First-principles data

Calculations on tetragonal MgZr2Ni [P4mm] with r2SCAN yield a Zr 4d electron count per atom (filled states) of 3.2, an occupied Zr 4d band center relative to the Fermi level of -1.62 eV, a Ni 3d electron count per atom (filled states) of 8.9 and an occupied Ni 3d band center relative to the Fermi level of -2.05 eV. With r2SCAN, we obtain for orthorhombic ScPtGaAl [Cmc21] a Sc 3d electron count per atom (filled states) of 1.8, an occupied Sc 3d band center relative to the Fermi level of -2.09 eV, a Pt 5d electron count per atom (filled states) of 9.0, an occupied Pt 5d band center relative to the Fermi level of -4.10 eV, a Ga 4s electron count per atom (filled states) of 1.1 and an occupied Ga 4s band center relative to the Fermi level of -7.01 eV. With r2SCAN+rVV10, we obtain for orthorhombic Cs5Sb2I2 [Cmce] an I 5p electron count per atom (filled states) of 5.7 and an occupied I 5p band center relative to the Fermi level of -3.58 eV. With r2SCAN, we obtain for Mg5Ga [P-6m2] a Ga 4s electron count per atom (filled states) of 1.6, an occupied Ga 4s band center relative to the Fermi level of -5.74 eV, a Ga 4p electron count per atom (filled states) of 2.7 and an occupied Ga 4p band center relative to the Fermi level of -3.03 eV. With r2SCAN, we obtain for tetragonal ScHfBi [I4/mmm] a Sc 3d electron count per atom (filled states) of 1.9, an occupied Sc 3d band center relative to the Fermi level of -1.63 eV, a Hf 5d electron count per atom (filled states) of 3.2, an occupied Hf 5d band center relative to the Fermi level of -1.59 eV, a Bi 6s electron count per atom (filled states) of 1.6 and an occupied Bi 6s band center relative to the Fermi level of -11.79 eV. With r2SCAN+rVV10, we obtain for rhombohedral LaIBrF [R3m] a Br 4p electron count per atom (filled states) of 5.3, a band center ε_4p − E_VBM of occupied Br states of -1.94 eV, a F 2p electron count per atom (filled states) of 5.5 and a band center ε_2p − E_VBM of occupied F states of -5.05 eV. With r2SCAN+rVV10, we obtain for triclinic C28H28Cl2Sn2 [P-1] a Sn 5s electron count per atom (filled states) of 1.1, a band center ε_5s − E_VBM of occupied Sn states of -6.55 eV, a Sn 5p electron count per atom (filled states) of 1.8, a C 2p electron count per atom (filled states) of 3.2, a H 1s electron count per atom (filled states) of 0.7 and a band center ε_1s − E_VBM of occupied H states of -4.94 eV. Calculations on HfTi2As2 [P4/mbm] with r2SCAN yield an As 4p electron count per atom (filled states) of 3.7 and an occupied As 4p band center relative to the Fermi level of -4.40 eV. Calculations on hexagonal K2Zn2SbAs [P-6m2] with r2SCAN+rVV10 yield a Sb 5p electron count per atom (filled states) of 4.7, a band center ε_5p − E_VBM of occupied Sb states of -2.18 eV, an As 4s electron count per atom (filled states) of 1.8, a band center ε_4s − E_VBM of occupied As states of -10.74 eV, an As 4p electron count per atom (filled states) of 4.7 and a band center ε_4p − E_VBM of occupied As states of -2.33 eV. Calculations on cubic RbAg3ZrSe4 [P-43m] with r2SCAN+rVV10 yield a Rb 4p electron count per atom (filled states) of 6.0, a band center ε_4p − E_VBM of occupied Rb states of -10.53 eV, an Ag 4d electron count per atom (filled states) of 9.8, a band center ε_4d − E_VBM of occupied Ag states of -3.29 eV, a Zr 4d electron count per atom (filled states) of 2.9 and a Se 4p electron count per atom (filled states) of 4.8. With r2SCAN, we obtain for tetragonal La2RhSn8 [P4/mmm] a La 5d electron count per atom (filled states) of 2.4, an occupied La 5d band center relative to the Fermi level of -3.18 eV, a La 4f electron count per atom (filled states) of 0.3, an occupied La 4f band center relative to the Fermi level of -1.31 eV, a Rh 4d electron count per atom (filled states) of 8.5 and an occupied Rh 4d band center relative to the Fermi level of -2.98 eV. Calculations on rhombohedral MnCr2HfS6 [R3] with r2SCAN yield a Mn 3d electron count per atom (filled states) of 5.3, a band center ε_3d − E_VBM of occupied Mn states of -2.74 eV, a Cr 3d electron count per atom (filled states) of 4.7, a band center ε_3d − E_VBM of occupied Cr states of -2.66 eV, a Hf 5d electron count per atom (filled states) of 2.6 and a S 3p electron count per atom (filled states) of 4.7. With r2SCAN, we obtain for orthorhombic Mg3Ti2O7 [Cmc21] a Ti 3d electron count per atom (filled states) of 2.0, a band center ε_3d − E_VBM of occupied Ti states of -3.09 eV, an O 2p electron count per atom (filled states) of 5.2 and a band center ε_2p − E_VBM of occupied O states of -2.04 eV. Calculations on TlPtIO6 [P312] with r2SCAN yield a Tl 6s electron count per atom (filled states) of 1.9, a band center ε_6s − E_VBM of occupied Tl states of -2.35 eV, a Tl 6p electron count per atom (filled states) of 0.4, a band center ε_6p − E_VBM of occupied Tl states of -3.48 eV, a Pt 5d electron count per atom (filled states) of 7.6 and a band center ε_5d − E_VBM of occupied Pt states of -3.57 eV. Calculations on hexagonal ScAuGe [P-6m2] with r2SCAN yield a Sc 3d electron count per atom (filled states) of 1.9, an occupied Sc 3d band center relative to the Fermi level of -3.00 eV, an Au 5d electron count per atom (filled states) of 9.5, an occupied Au 5d band center relative to the Fermi level of -6.17 eV, a Ge 4s electron count per atom (filled states) of 1.5 and an occupied Ge 4s band center relative to the Fermi level of -9.83 eV. Calculations on monoclinic Ba5Sb2P [C2/c] with r2SCAN+rVV10 yield a P 3p electron count per atom (filled states) of 5.0 and an occupied P 3p band center relative to the Fermi level of -1.73 eV. Calculations on tetragonal Sr2YCu2CrO8 [P4/mmm] with r2SCAN+U yield an O 2p electron count per atom (filled states) of 5.1 and a band center ε_2p − E_VBM of occupied O states of -3.02 eV. Calculations on tetragonal Zr2Nb2Pd [I4/mmm] with r2SCAN yield a Zr 4d electron count per atom (filled states) of 3.0, an occupied Zr 4d band center relative to the Fermi level of -1.87 eV, a Nb 4d electron count per atom (filled states) of 4.3, an occupied Nb 4d band center relative to the Fermi level of -1.57 eV, a Pd 4d electron count per atom (filled states) of 9.2 and an occupied Pd 4d band center relative to the Fermi level of -3.82 eV. Calculations on orthorhombic NH4HF2 [Pmna] with r2SCAN+rVV10 yield a N 2p electron count per atom (filled states) of 4.2, a band center ε_2p − E_VBM of occupied N states of -4.68 eV, a H 1s electron count per atom (filled states) of 0.4, a band center ε_1s − E_VBM of occupied H states of -4.87 eV, a F 2p electron count per atom (filled states) of 5.7 and a band center ε_2p − E_VBM of occupied F states of -0.88 eV. With r2SCAN, we obtain for tetragonal Sc4HfAl3 [P4/mmm] a Sc 3d electron count per atom (filled states) of 1.9, an occupied Sc 3d band center relative to the Fermi level of -1.59 eV, a Hf 5d electron count per atom (filled states) of 3.1, an occupied Hf 5d band center relative to the Fermi level of -1.13 eV, an Al 3p electron count per atom (filled states) of 2.4 and an occupied Al 3p band center relative to the Fermi level of -2.52 eV. With r2SCAN, we obtain for Gd3ScO6 [Cmc21] a Gd 5d electron count per atom (filled states) of 1.2, a band center ε_5d − E_VBM of occupied Gd states of -2.27 eV, a Gd 4f electron count per atom (filled states) of 7.1, a band center ε_4f − E_VBM of occupied Gd states of -2.04 eV, a Sc 3d electron count per atom (filled states) of 1.3 and a band center ε_3d − E_VBM of occupied Sc states of -2.20 eV. With r2SCAN+rVV10, we obtain for monoclinic Tl3CeSb2Se6 [C2/m] a Tl 6s electron count per atom (filled states) of 1.9, a band center ε_6s − E_VBM of occupied Tl states of -5.34 eV, a Tl 6p electron count per atom (filled states) of 1.0, a Ce 5d electron count per atom (filled states) of 1.8, a Ce 4f electron count per atom (filled states) of 1.2 and a band center ε_4f − E_VBM of occupied Ce states of -0.21 eV. Calculations on monoclinic K3Tl2GaBr6 [C2/m] with r2SCAN+rVV10 yield a K 3p electron count per atom (filled states) of 6.0, a band center ε_3p − E_VBM of occupied K states of -12.37 eV, a Tl 6s electron count per atom (filled states) of 2.0, a band center ε_6s − E_VBM of occupied Tl states of -3.38 eV, a Tl 6p electron count per atom (filled states) of 0.8 and a Ga 4s electron count per atom (filled states) of 2.0. With r2SCAN, we obtain for orthorhombic SrAuGa3 [Cmcm] an Au 5d electron count per atom (filled states) of 9.6, an occupied Au 5d band center relative to the Fermi level of -5.23 eV, a Ga 4s electron count per atom (filled states) of 1.2, an occupied Ga 4s band center relative to the Fermi level of -6.32 eV, a Ga 4p electron count per atom (filled states) of 2.3 and an occupied Ga 4p band center relative to the Fermi level of -3.28 eV.